Computed values

crystal & symmetry & case & method & remark & result \\
\hline
monoclinic HfO$_2$ & - & defect pair of a C-on-O substitution and a Mg-on-Hf substitution & HSE06 & the host may rearrange around C_O–Mg_Hf(+4); C_O–Mg_Hf(+4) may not be converged; the host may rearrange around C_O(+6); C_O(+6) may not be converged; the host may rearrange around Mg_Hf(+2) & pairing energy (> 0 is attractive) for Fermi level at the host's own trapped hole's level 1.18 eV \\
α-Al2O3 & R-3c & C on Al's site next to Ga on Al's site & HSE06 & - & pairing energy (> 0 is attractive) for ($\mathrm{C_{Al}}$-$\mathrm{Ga_{Al}}$) (q = +3) from $\mathrm{C_{Al}}$ (q = +3) + $\mathrm{Ga_{Al}}$ (q = 0) 0.22 eV; pairing energy (> 0 is attractive) for ($\mathrm{C_{Al}}$-$\mathrm{Ga_{Al}}$) (q = +2) from $\mathrm{C_{Al}}$ (q = +2) + $\mathrm{Ga_{Al}}$ (q = 0) 0.23 eV; pairing energy (> 0 is attractive) for ($\mathrm{C_{Al}}$-$\mathrm{Ga_{Al}}$) (q = +1) from $\mathrm{C_{Al}}$ (q = +1) + $\mathrm{Ga_{Al}}$ (q = 0) 0.17 eV \\
monoclinic ZrO2 & P21/c & Ge on Zr's site next to Hf on Zr's site & HSE06 & - & pairing energy (> 0 is attractive) for ($\mathrm{Ge_{Zr}}$-$\mathrm{Hf_{Zr}}$) (q = +1) from $\mathrm{Ge_{Zr}}$ (q = +1) + $\mathrm{Hf_{Zr}}$ (q = 0) 0.02 eV; pairing energy (> 0 is attractive) for ($\mathrm{Ge_{Zr}}$-$\mathrm{Hf_{Zr}}$) (q = 0) from $\mathrm{Ge_{Zr}}$ (q = 0) + $\mathrm{Hf_{Zr}}$ (q = 0) 0.01 eV; pairing energy (> 0 is attractive) for ($\mathrm{Ge_{Zr}}$-$\mathrm{Hf_{Zr}}$) (q = -2) from $\mathrm{Ge_{Zr}}$ (q = -2) + $\mathrm{Hf_{Zr}}$ (q = 0) 0.02 eV \\
β-Si$_3$N$_4$ & - & defect pair of a B-on-Si substitution and interstitial O & PBE0 & B_Si–O_i(0) can rearrange into a lower defect; B_Si–O_i can rearrange into a lower defect & pairing energy (> 0 is attractive) for ($\mathrm{B_{Si}}$-$\mathrm{O_{i}}$) (q = 0) from $\mathrm{B_{Si}}$ (q = 0) + $\mathrm{O_{i}}$ (q = 0) 1.14 eV \\